Crystal  Space group  System  Functional  Remark  Result
α-cristobalite SiO2(101) surface with a single-silanol density of 4.9 nm⁻²  -  reaction O-SiMe3* + SiH2Cl2 → O-SiH2Cl* + SiMe3Cl (inhibitor's displacement; following O-H* + SiMe3(NMe2) → O-SiMe3* + HNMe2; the grafted Si is bonded to one O of the surface), 1.63 nm² slab cell  ωB97M-V//r2SCAN+rVV10 with a CCSD(T) cluster correction  not checked against measurements  activation barrier relative to the adsorbed state 2.43 eV; TS energy vs. separated reactants 1.97 eV; overall barrier height, largest energy difference between any state and a later, higher one, counting desorption 2.43 eV
InGaZnO4 (amorphous, quench rate = 3 K/ps)  -  Ga atom (bonded to 4 O at 1.83 to 1.88 Å) (the higher in coupling of 2 such), melt-quench model no. 8, without defects  LAK on r2SCAN geometries  such values missed their lab check; a learned potential made the glass  gallium-71 quadrupolar coupling C_Q 11.9 MHz
monoclinic hafnium oxide  P2_1/c, no. 14  Al-for-Hf substitution paired with the H interstitial, total magnetic moment 1 μB for q = -1 and 0 μB for q = -2, metastable configuration at q = -1  DD-r2SCAN  one charge is never the lowest (negative U); it has rearranged away from the named sites; such values missed their lab check  Franck–Condon shift dFC in charge state -1, from the geometry of charge state -2 1.73 eV; Franck–Condon shift dFC in charge state -2, from the geometry of charge state -1 2.03 eV